DD-RSH-CAM gives Ag replacing Al in zinc-blende aluminum phosphide a r_min(Ag–P), charge state q = -2 of 2.44 Å and an Ag displacement from the ideal lattice site, charge state -2 of 0.06 Å.